DFT results

AgNb4 (I4/m) by DFT-PBEsol (remark: without LO-TO splitting) → highest-frequency Γ mode without LO–TO splitting 213 cm-1
Ag4Hg (Immm) by DFT-PBEsol (remark: without LO-TO splitting) → highest-frequency Γ mode without LO–TO splitting 156 cm-1
ZnCd6 (R-3) by hybrid DFT (HSE06) (remark: without LO-TO splitting) → highest-frequency Γ mode without LO–TO splitting 147 cm-1
AlCu (Pm-3m), in the unit cell of NiAl by EAM (force field) (remark: without LO-TO splitting) → highest-frequency Γ mode without LO–TO splitting 271 cm-1
SnGa3Ag12 (P4/mmm) by PET-OMat-S (machine-learned potential) (remark: without LO-TO splitting) → highest-frequency Γ mode without LO–TO splitting 150 cm-1
InAu5Co4 (P4/mmm) by MACE-MPA-0 (machine-learned potential) (remark: without LO-TO splitting) → highest-frequency Γ mode without LO–TO splitting 185 cm-1
VZrS2 (Pmma) by SevenNet-l3i5 (machine-learned potential) (remark: without LO-TO splitting) → highest-frequency Γ mode without LO–TO splitting 333 cm-1
ScSbSe3 (P21/m) by rVV10 (remark: without LO-TO splitting) → highest-frequency Γ mode without LO–TO splitting 246 cm-1
LuLi3As2 (P-3m1) by DFT-PBEsol (remark: without LO-TO splitting) → highest-frequency Γ mode without LO–TO splitting 464 cm-1
CdAl5 (Pmma) by DFT-PBEsol (remark: without LO-TO splitting) → highest-frequency Γ mode without LO–TO splitting 300 cm-1
MnSTe (F-43m) by DFT-PBEsol (remark: without LO-TO splitting) → highest-frequency Γ mode without LO–TO splitting 479 cm-1
Zn3HgMg3S7 (R3m) by PET-OMat-S (machine-learned potential) (remark: without LO-TO splitting) → highest-frequency Γ mode without LO–TO splitting 382 cm-1
AlInO3 (R3c) by DFT (r2SCAN) (remark: without LO-TO splitting) → highest-frequency Γ mode without LO–TO splitting 698 cm-1
distrontium diborate (Immm) by MACE-MPA-0 (machine-learned potential) (remark: without LO-TO splitting) → highest-frequency Γ mode without LO–TO splitting 1299 cm-1
cadmium selenate (Pmn21), in the unit cell of CdSO4 by DFT-PBEsol (remark: without LO-TO splitting) → highest-frequency Γ mode without LO–TO splitting 880 cm-1
NiCu2Ba2O2Se2 (I4/mmm) by SevenNet-l3i5 (machine-learned potential) (remark: without LO-TO splitting) → highest-frequency Γ mode without LO–TO splitting 392 cm-1
C3H6N2S (P21/c), P = 2 GPa by HSE06+D3(BJ) (remark: doubtful: the cell isn't fully relaxed; without LO-TO splitting) → highest-frequency Γ mode without LO–TO splitting 3581 cm-1
SnNiLa2 (Pnma) by SevenNet-0 (machine-learned potential) (remark: doubtful: it relaxed to a cell whose proportions differ from the given one's by over 8%; without LO-TO splitting) → highest-frequency Γ mode without LO–TO splitting 153 cm-1
ThSnSe3 (P21/m) by DFT-PBEsol (remark: without LO-TO splitting) → highest-frequency Γ mode without LO–TO splitting 191 cm-1
Ag6LaSi2 (P4/mmm) by PET-OMAD-S (machine-learned potential) (remark: without LO-TO splitting) → highest-frequency Γ mode without LO–TO splitting 400 cm-1
CuPtRhTi (Pmmm) by SG4 (remark: without LO-TO splitting) → highest-frequency Γ mode without LO–TO splitting 240 cm-1
Li2CsBr3 (P-4m2) by DFT-PBEsol (remark: without LO-TO splitting) → highest-frequency Γ mode without LO–TO splitting 360 cm-1
Sn3TiS8 (R-3m) by MACE-MPA-0 (machine-learned potential) (remark: without LO-TO splitting) → highest-frequency Γ mode without LO–TO splitting 320 cm-1
C5F2BrI2N (P21/c) by rVV10 (remark: without LO-TO splitting) → highest-frequency Γ mode without LO–TO splitting 1522 cm-1
IrAg2Br6 (Fm-3m) by PET-OMat-S (machine-learned potential) (remark: without LO-TO splitting) → highest-frequency Γ mode without LO–TO splitting 236 cm-1
Nb3Si5C8 (P3m1) by PET-OMAD-S (machine-learned potential) (remark: without LO-TO splitting) → highest-frequency Γ mode without LO–TO splitting 807 cm-1
LuNi2TaO6 (R3) by DFT-PBEsol (remark: without LO-TO splitting) → highest-frequency Γ mode without LO–TO splitting 724 cm-1
HfSeI2 (R3m) by DFT-PBEsol (remark: doubtful: it relaxed to a cell whose proportions differ from the given one's by over 8%; without LO-TO splitting) → highest-frequency Γ mode without LO–TO splitting 289 cm-1
ZrHf3N4 (Cmmm) by MACE-MPA-0 (machine-learned potential) (remark: without LO-TO splitting) → highest-frequency Γ mode without LO–TO splitting 492 cm-1
TePCl (P3m1) by MACE-MPA-0+D3(BJ) (machine-learned potential) (remark: without LO-TO splitting) → highest-frequency Γ mode without LO–TO splitting 294 cm-1
TaLi3Se4 (I-42m) by DFT-PBEsol (remark: without LO-TO splitting) → highest-frequency Γ mode without LO–TO splitting 310 cm-1
TlICl6 (R-3m) by SevenNet-l3i5 (machine-learned potential) (remark: without LO-TO splitting) → highest-frequency Γ mode without LO–TO splitting 277 cm-1